Simulation summary

amorphous SiO2 with 4.1 OH per nm², reaction CCTBA → Co2(CO)5(C6H10)* + CO (CCTBA = dicobalt hexacarbonyl tert-butylacetylene) at a full inhibitor layer of (dimethylamino)trimethylsilane (bound by SiMe3(NMe2) + H* → SiC3H9* + C2H7N; 2.8 per nm²), 1.45 nm² cell, gas at 10 Pa by transition-state theory on HSE06-D3(BJ)//r2SCAN+rVV10 (remark: not checked against measurements; from a constrained structure, not a true saddle; its electronic state is in doubt; one patch of a glass that a learned potential made; the slab has a lower form; with estimated vibrations) → Arrhenius activation energy of the reaction from the adsorbed state (250 °C) 4.05 eV, log10 of the rate constant of the reaction from the adsorbed state in s⁻¹ (250 °C) -24.5, log10 of the reaction probability per collision (250 °C) -38.0
Ru(0001), with a full layer of H in fcc hollows, reaction Hf(MeCp)2Me(OMe) → C14H19HfO* + H* (by C-H scission; Hf(MeCp)2Me(OMe) = methoxo(methyl)bis(methylcyclopentadienyl)hafnium), 1.01 nm² cell, gas at 10 Pa by transition-state theory on rev-vdW-DF2//r2SCAN+rVV10 (remark: this method missed its lab check on sticking probabilities; another reaction may be faster; crowded by its periodic images) → Arrhenius activation energy of the reaction from the adsorbed state (250 °C) 1.47 eV, log10 of the rate constant of the reaction from the adsorbed state in s⁻¹ (250 °C) -1.3
TiN (100), bare, reaction RuO4 → RuO3* + O* at a full inhibitor layer of diethyl sulfide (bound by Et2S → C2H5S* + C2H5*; 2.2 per nm²), lateral cell area 1.78 nm², under 10 Pa of gas by transition-state theory on optB88-vdW//r2SCAN+rVV10 (remark: not checked against measurements; an unconfirmed saddle; its electronic state is in doubt; other bonds change too; with estimated vibrations) → Arrhenius activation energy of the reaction from the adsorbed state (250 °C) 0.12 eV, log10 of the rate constant of the reaction from the adsorbed state in s⁻¹ (250 °C) 12.0
amorphous HfO2 bearing 6.7 fluorine atoms per square nanometer, reaction [C4H9S]* + MoCl5 → Cl* + [C4H9S]MoCl4 at a full inhibitor layer of butanethiol (bound by BuSH + F* → C4H9S* + HF; 4.2 per nm²), less one molecule per cell,, lateral cell area 1.19 nm², under 10 Pa of gas by transition-state theory on optB88-vdW//r2SCAN+rVV10 (remark: not checked against measurements; from a constrained structure, not a true saddle; one patch of a glass that a learned potential made; the slab has a lower form; the top may be a constrained point on the way into the layer; with estimated vibrations) → Arrhenius activation energy of the reaction from the adsorbed state (400 °C) 0.62 eV, log10 of the rate constant of the reaction from the adsorbed state in s⁻¹ (400 °C) 8.6, log10 of the reverse rate constant in s⁻¹ (400 °C) 7.5, log10 of the reaction probability per collision (400 °C) -1.7